Computed values

Calculations on a Ga atom (neighbours O at 1.82, 1.86, 1.87 and 1.90 Å; nearest metal Zn at 2.98 Å; 4.54 Å from the defect) at an O vacancy (charge +1; the missing O was bonded to 1 Ga and 2 Zn; nearest metals Ga at 1.8 Å, Zn at 2.1 Å, Zn at 2.1 Å, Zn at 3.2 Å and Zn at 3.5 Å) in amorphous InGaZnO4 quenched at 3 K/ps with r2SCAN (remark: a learned potential made the glass; this form is never the stable one in HSE06) yield a s-orbital spin population in the atom's PAW sphere of 0.004 electrons, a p component of the local spin magnetization in the PAW sphere of 0.003 electrons and a local d spin magnetization in the PAW sphere of 0.001 electrons. Calculations on a Zn atom (neighbours O at 1.93, 1.99, 2.01 and 2.12 Å; H at 1.68 Å; nearest metal In at 3.06 Å; 1.68 Å from the defect) at interstitial H (charge 0; as H on metal; nearest metals Zn at 1.7 Å, Ga at 2.5 Å, In at 2.8 Å, Ga at 2.9 Å and In at 2.9 Å) in a-InGaZnO (In:Ga:Zn = 3:2:1) with LAK on r2SCAN geometries (remark: a learned potential made the glass; this form is never the stable one in HSE06) yield a s-orbital spin population in the atom's PAW sphere of -0.015 electrons, a p component of the local spin magnetization in the PAW sphere of -0.004 electrons and a local d spin magnetization in the PAW sphere of 0.114 electrons. With HSE06 on r2SCAN geometries, we obtain for a Zn atom (neighbours O at 1.98, 2.00, 2.03 and 2.10 Å; nearest metal Ga at 3.19 Å; 2.49 Å from the defect) at interstitial H (charge 0; as H on metal; nearest metals Zn at 1.7 Å, In at 2.3 Å, Zn at 2.5 Å, Ga at 2.6 Å and Ga at 3.2 Å) in amorphous In-Ga-Zn oxide (In:Ga:Zn = 1:3:6) (remark: a learned potential made the glass; the structure isn't a minimum in HSE06; this form is never the stable one in HSE06) a s-orbital spin population in the atom's PAW sphere of -0.002 electrons, a p component of the local spin magnetization in the PAW sphere of -0.002 electrons and a local d spin magnetization in the PAW sphere of 0.001 electrons. Calculations on an O atom (neighbours Ga at 1.88 Å (which has 4 O), In at 2.12 Å (6 O), In at 2.25 Å (6 O); 1.91 Å from the defect) at an O vacancy (charge +1; the missing O was bonded to 1 In and 2 Ga; nearest metals Ga at 1.7 Å, Ga at 2.0 Å, In at 2.3 Å, In at 3.5 Å and In at 3.5 Å) in indium gallium oxide (amorphous, 1 In per 1 Ga) with HSE06 on r2SCAN geometries (remark: a learned potential made the glass; this form is never the stable one in HSE06) yield a s-orbital spin population in the atom's PAW sphere of 0.008 electrons and a p component of the local spin magnetization in the PAW sphere of 0.076 electrons. With HSE06 on r2SCAN geometries, we obtain for an In atom (neighbours O at 2.06, 2.10, 2.11 and 2.12 Å; H at 2.41 Å; nearest metal In at 3.48 Å; 2.41 Å from the defect) at an O vacancy holding two H (charge +1; as two H on metals; the missing O was bonded to 3 In; nearest metals In at 2.1 Å, In at 2.1 Å, In at 2.2 Å, Zn at 3.3 Å and Zn at 3.4 Å) in indium zinc oxide (amorphous, 5 In per 1 Zn) (remark: a learned potential made the glass; the structure isn't a minimum in HSE06; this form is never the stable one in HSE06) a s-orbital spin population in the atom's PAW sphere of -0.005 electrons, a p component of the local spin magnetization in the PAW sphere of -0.002 electrons and a local d spin magnetization in the PAW sphere of 0.005 electrons. With HSE06 on r2SCAN geometries, we obtain for a Ga atom (neighbours O at 1.85, 1.90, 1.93, 1.96 and 2.13 Å; nearest metal Ga at 2.78 Å; 4.44 Å from the defect) at an O vacancy (charge +1; the missing O was bonded to 2 Ga; nearest metals Ga at 1.8 Å, Ga at 1.9 Å, Ga at 2.6 Å, Ga at 3.6 Å and Ga at 3.6 Å) in non-crystalline Ga2O3 (remark: a learned potential made the glass; the structure isn't a minimum in HSE06; this form is never the stable one in HSE06) a s-orbital spin population in the atom's PAW sphere of 0.002 electrons, a p component of the local spin magnetization in the PAW sphere of 0.001 electrons and a local d spin magnetization in the PAW sphere of 0.001 electrons. Calculations on an In atom (neighbours O at 2.09, 2.10, 2.18, 2.26 and 2.28 Å; nearest metal Ga at 2.92 Å; 2.17 Å from the defect) at an O vacancy (charge +1; the missing O was bonded to 1 In and 2 Ga; nearest metals Ga at 1.9 Å, In at 2.2 Å, Ga at 2.4 Å, Ga at 3.4 Å and Ga at 3.7 Å) in indium gallium oxide (amorphous, 1 In per 5 Ga) with LAK on r2SCAN geometries (remark: a learned potential made the glass; this form is never the stable one in HSE06) yield a s-orbital spin population in the atom's PAW sphere of 0.024 electrons, a p component of the local spin magnetization in the PAW sphere of 0.021 electrons and a local d spin magnetization in the PAW sphere of 0.006 electrons. With r2SCAN, we obtain for an O atom (neighbours In at 2.12 Å (which has 6 O), In at 2.14 Å (3 O), Zn at 2.15 Å (4 O), In at 2.20 Å (5 O); 2.47 Å from the defect) at an O vacancy holding one H (charge 0; as H on metal; the missing O was bonded to 3 In; nearest metals In at 2.0 Å, In at 2.0 Å, In at 2.7 Å, In at 3.4 Å and In at 3.5 Å) in amorphous In-Zn oxide (In:Zn = 2:1) (remark: a learned potential made the glass; it may ionize in a larger cell; this form is never the stable one in HSE06) a s-orbital spin population in the atom's PAW sphere of 0.003 electrons and a p component of the local spin magnetization in the PAW sphere of 0.036 electrons. Calculations on a Zn atom (neighbours O at 1.86 and 1.98 Å; nearest metal Zn at 2.69 Å; 4.74 Å from the defect) with the most spin in its sphere at an O vacancy holding one H (charge 0; as H on metal; the missing O was bonded to 1 Ga and 2 Zn; nearest metals Ga at 1.8 Å, Zn at 1.9 Å, Zn at 2.1 Å, Zn at 3.0 Å and Ga at 3.4 Å) in gallium zinc oxide (amorphous, 1 Ga per 2 Zn) with HSE06 on r2SCAN geometries (remark: a learned potential made the glass; this form is never the stable one in HSE06) yield a s-orbital spin population in the atom's PAW sphere of 0.126 electrons, a p component of the local spin magnetization in the PAW sphere of 0.079 electrons and a local d spin magnetization in the PAW sphere of 0.002 electrons. Calculations on a Ga atom (neighbours O at 1.80, 1.81 and 1.83 Å; nearest metal In at 2.79 Å; 1.89 Å from the defect) with the most spin in its sphere at an O vacancy (charge +1; the missing O was bonded to 1 In, 1 Ga and 1 Zn; nearest metals Ga at 1.9 Å, In at 2.1 Å, Zn at 2.1 Å, Zn at 3.4 Å and Ga at 3.5 Å) in a-InGaZnO (In:Ga:Zn = 1:2:1) with HSE06 on r2SCAN geometries (remark: a learned potential made the glass; this form is never the stable one in HSE06) yield a s-orbital spin population in the atom's PAW sphere of 0.045 electrons, a p component of the local spin magnetization in the PAW sphere of 0.067 electrons and a local d spin magnetization in the PAW sphere of 0.014 electrons. With LAK on r2SCAN geometries, we obtain for an In atom (neighbours O at 2.11, 2.17, 2.19, 2.19, 2.22 and 2.23 Å; nearest metal Ga at 3.02 Å; 3.42 Å from the defect) at interstitial H (charge 0; as H on metal; nearest metals Ga at 1.9 Å, Zn at 2.6 Å, Ga at 2.7 Å, Ga at 2.8 Å and In at 2.9 Å) in a-InGaZnO (In:Ga:Zn = 2:1:1) (remark: a learned potential made the glass; this form is never the stable one in HSE06) a s-orbital spin population in the atom's PAW sphere of -0.002 electrons, a p component of the local spin magnetization in the PAW sphere of -0.002 electrons and a local d spin magnetization in the PAW sphere of 0.000 electrons. With HSE06 on r2SCAN geometries, we obtain for an O atom (neighbours Ga at 1.84 Å (which has 4 O), Ga at 1.91 Å (3 O), Ga at 2.00 Å (5 O); 3.38 Å from the defect) at an O vacancy holding one H (charge 0; as H on metal; the missing O was bonded to 3 Ga; nearest metals Ga at 1.8 Å, Ga at 2.0 Å, Ga at 2.1 Å, Ga at 3.2 Å and Ga at 3.4 Å) in gallium zinc oxide (amorphous, 5 Ga per 1 Zn) (remark: a learned potential made the glass; it may ionize in a larger cell; this form is never the stable one in HSE06) a s-orbital spin population in the atom's PAW sphere of 0.009 electrons and a p component of the local spin magnetization in the PAW sphere of 0.045 electrons. Calculations on a Zn atom (neighbours O at 1.98, 2.00, 2.05 and 2.16 Å; H at 1.76 Å; nearest metal Ga at 3.05 Å; 1.76 Å from the defect) at interstitial H (charge 0; as H on metal; nearest metals Zn at 1.8 Å, Ga at 2.6 Å, Ga at 2.7 Å, Ga at 2.8 Å and Ga at 2.9 Å) in gallium zinc oxide (amorphous, 1 Ga per 1 Zn) with HSE06 on r2SCAN geometries (remark: a learned potential made the glass; this form is never the stable one in HSE06) yield a s-orbital spin population in the atom's PAW sphere of 0.002 electrons, a p component of the local spin magnetization in the PAW sphere of 0.018 electrons and a local d spin magnetization in the PAW sphere of 0.057 electrons. Calculations on an In atom (neighbours O at 2.04, 2.07, 2.30 and 2.43 Å; nearest metal Zn at 2.80 Å; 1.98 Å from the defect) with the most spin in its sphere at an O vacancy (charge +1; the missing O was bonded to 1 In and 2 Zn; nearest metals Zn at 1.8 Å, In at 2.0 Å, Zn at 2.3 Å, Zn at 3.4 Å and Zn at 3.5 Å) in indium zinc oxide (amorphous, 1 In per 1 Zn) with HSE06 on r2SCAN geometries (remark: a learned potential made the glass; this form is never the stable one in HSE06) yield a s-orbital spin population in the atom's PAW sphere of 0.125 electrons, a p component of the local spin magnetization in the PAW sphere of 0.091 electrons and a local d spin magnetization in the PAW sphere of 0.004 electrons. With HSE06 on r2SCAN geometries, we obtain for an O atom (neighbours Zn at 1.95 Å (which has 4 O), Zn at 1.95 Å (3 O), Zn at 2.07 Å (4 O), In at 2.09 Å (5 O); 2.42 Å from the defect) at interstitial H (charge 0; as H on metal; nearest metals Zn at 1.7 Å, Zn at 1.8 Å, In at 2.8 Å, Zn at 2.9 Å and Zn at 3.3 Å) in indium zinc oxide (amorphous, 1 In per 2 Zn) (remark: a learned potential made the glass; the structure isn't a minimum in HSE06; this form is never the stable one in HSE06) a s-orbital spin population in the atom's PAW sphere of 0.003 electrons and a p component of the local spin magnetization in the PAW sphere of 0.090 electrons. With HSE06 on r2SCAN geometries, we obtain for a Ga atom (neighbours O at 1.82, 1.83 and 1.91 Å; nearest metal Ga at 2.81 Å; 2.03 Å from the defect) with the most spin in its sphere at an O vacancy (charge +1; the missing O was bonded to 1 In, 1 Ga and 1 Zn; nearest metals Ga at 2.0 Å, Zn at 2.2 Å, In at 2.3 Å, In at 2.9 Å and Zn at 3.2 Å) in a-InGaZnO (In:Ga:Zn = 2:1:3) (remark: a learned potential made the glass; this form is never the stable one in HSE06) a s-orbital spin population in the atom's PAW sphere of 0.082 electrons, a p component of the local spin magnetization in the PAW sphere of 0.099 electrons and a local d spin magnetization in the PAW sphere of 0.006 electrons.